Computed values

| Crystal | Space group | System | Functional | Remark | ΔE_sub [eV] |
|---|---|---|---|---|---|
| Re2Al | I4/mmm | Mn substituting for Re, 1 in 18 | revPBE | doubtful: it includes the strain energy of another functional's geometry | 0.22 |
| Pd1 S6 W1 Zr1 | Cm | substitutional selenium impurity at the sulfur site (site 3 of 6), sublattice concentration 1/18 | DFT (PBE) | doubtful: it includes the strain energy of another functional's geometry | 0.23 |
| Al4P2AsSb | Pm | Se substituting for As, 1 in 4 | r2SCAN meta-GGA | doubtful | 0.44 |
| Al3 Ni1 Pt1 Rh1 | C2 | substitutional gold impurity at the nickel site, sublattice concentration 1/4 | DFT (PBEsol) | - | 0.72 |
| C1 Hf1 N1 Ta1 | P1 | substitutional molybdenum impurity at the hafnium site (site 2 of 3), sublattice concentration 1/6 | DFT (PBEsol) | - | 2.09 |
| Ba1 Mn2 P2 | I4/mmm | substitutional carbon impurity at the phosphorus site, sublattice concentration 1/10 | SevenNet-l3i5 (machine-learned potential) | - | 1.61 |
| Cu3 In1 O2 | R-3m | substitutional mercury impurity at the indium site, sublattice concentration 1/4 | DFT (PBEsol) | - | 0.38 |
| KNa2BN2 | I4/mmm | Pb substituting for Na, 1 in 10 | MACE-MPA-0 (machine-learned potential) | - | 2.31 |
| Cu2ZnSnS4 | I-4 | Sb substituting for Sn, 1 in 4 | DFT (PBEsol) | - | 1.24 |
| Hf1 Mg1 O7 Si2 | C2 | substitutional boron impurity at the silicon site, sublattice concentration 1/6 | MACE-MPA-0 (machine-learned potential) | - | 2.80 |
| ordered AgCl0.5Br0.5 | Imma | substitutional lead impurity at the silver site (next to 2 Br and 4 Cl), sublattice concentration 1/16 | DFT (PBE) | - | -0.07 |
| MoSiC2 | P-4m2 | Sb substituting for Mo, 1 in 8 | MACE-MPA-0 (machine-learned potential) | - | 0.86 |